Q: What does r2SCAN+rVV10 give for the band of the twist of CH2 bonded to two C (the higher in wavenumber of 2 such; one mode per cell) at the reacting site after the step O-H* + Ir(MeCp)(chd) → O-Ir(chd)* + MeCpH (chd = 1,3-cyclohexadiene) on hydroxylated α-cristobalite SiO$_{2}$(101) (single silanols, 4.9 OH/nm²) (1.6 nm² surface cell) (remark: the product may have lower forms)?
A: The fraction of the band's vibrational character from the assigned motion is 75 %.

Q: What does r2SCAN+rVV10 give for the band of the Hf-Cl stretch of Cl bonded to Hf (mixed with the antisymmetric Hf-O stretch of OH bonded to two Hf; Hf-O stretch of OH bonded to two Hf; 2 modes per cell) at the reacting site before the step O-H* + O-HfCl3* → (O)2HfCl2* + HCl (earlier: HfCl4 binds at O-H and loses Cl as HCl) on amorphous HfO2 with 6.7 OH per nm² (1.2 nm² cell) (remark: one small patch, and a learned potential made the glass; less sure, as it couples to atoms that were held)?
A: The fraction of the band's vibrational character from the assigned motion is 39 %.

Q: What does r2SCAN+rVV10 give for the band of the umbrella of GeH3 bonded to Ge (mixed with the umbrella of GeH3 bonded to Si; one mode per cell) at the reacting site after the step Ge2H6(g) → GeH3* + GeH3* (at two bonded surface atoms (bare Si and bare Ge)) on otherwise H-covered Si(110) (1.3 nm² cell) (remark: the product may have lower forms)?
A: The fraction of the band's vibrational character from the assigned motion is 68 %.

Task: estimate the r2SCAN+rVV10 result for the band of the twist of NH2 bonded to Hf and Si (mixed with the rock of NH2 bonded to Hf and Si; one mode per cell) at the reacting site after the step N-Hf(NH2)(NEtMe)2* + NH3 → N-Hf(NH2)2(NEtMe)* + HNEtMe (earlier: Hf(NEtMe)4 binds at N-H and loses NEtMe as HNEtMe, then NH3 replaces the grafted group's NEtMe with NH2, releasing HNEtMe) on β-Si3N4(0001) with 6.0 NH2 and 6.0 NH per nm² (1.5 nm² cell) (remark: the product may have lower forms).
Answer: fraction of the band's vibrational character from the assigned motion 59 %

Task: estimate the r2SCAN+rVV10 result for the band of the rock of CH2 bonded to C and Ru (mixed with the skeletal bend at CH bonded to two C, Pt and Ru; Ru-C stretch of CH bonded to two C, Pt and Ru; the lower in wavenumber of 2 such; one mode per cell) at the reacting site after the step Pt(MeCp)Me3 → C9H15Pt* + H* (Pt(MeCp)Me3 dissociates at a C-H bond of the ring's methyl) on bare Ru(0001) surface (1.0 nm² surface cell) (remark: the product may have lower forms).
Answer: fraction of the band's vibrational character from the assigned motion 31 %